At the PBE+D3 level, GeSiN2O in Cm (-1% uniaxial strain along [100]) shows a calculated band gap E_g of 3.41 eV.
According to rSCAN, hexagonal La2VMoN4 in P-6m2 has a calculated band gap E_g of 0.00 eV.